Computed values

Task: estimate the r2SCAN+rVV10 result for monoclinic OsSiTe (P2_1/c, #14).
Answer: formation energy from the elements -0.1 eV atom⁻¹

Task: estimate the r2SCAN result for rhombohedral Pb2CrTaO6 (R-3, #148).
Answer: crystal density 9.87 g/cm3, formation energy with respect to competing phases 27 meV/atom and cohesive energy 5.62 eV atom⁻¹

Task: estimate the r2SCAN+rVV10 result for the (001) surface of La2O2Te (I4/mmm).
Answer: surface energy 0.9 J/m2

Task: estimate the r2SCAN result for the (110) face of tetragonal rutile vanadium(IV) oxide.
Answer: work function 5.8 eV
Experiment gives VO2 (P21/c) a work function of 4.81 eV.

Task: estimate the r2SCAN result for the (113) surface of HfCoGa5 (P4/mmm) (no spin).
Answer: surface energy 1.2 J/m2

Task: estimate the r2SCAN+rVV10 result for LiTmZrSe4 (P4122) (remark: 4f moments left out).
Answer: magnetic moment per atom 0.0 μB/atom

Q: What does r2SCAN+rVV10 give for body-centered cubic elemental silver?
A: The magnetic moment per atom is 0.0 μB/atom.

Task: estimate the r2SCAN+rVV10 result for trigonal calcium magnesium nitride (P-3m1, #164).
Answer: cell volume per atom 13 Å³/atom

Task: estimate the r2SCAN+rVV10 result for monoclinic DyTiO3Cl (C2/m, #12) (remark: 4f levels left out).
Answer: theoretical band gap 3.7 eV

Task: estimate the r2SCAN+rVV10 result for trigonal NiIrGa3 (P3m1, #156).
Answer: magnetic moment per atom 0.0 μB/atom

Task: estimate the r2SCAN result for cubic Nd2CdTe4 (Fd-3m, #227).
Answer: cell volume per atom 38 Å³/atom

Q: What does HSE06 give for monoclinic Sr2BiScO6 (P2_1/c, #14)?
A: The theoretical minimum direct band gap is 3.80 eV.